Calculated properties

BaAmO3 (space group Imma) | DFT-r2SCAN | hole eff. mass (c direction): 2.2 m_e | mh* along a: 3.3 m_e | hole mass along the b-axis: 33 m_e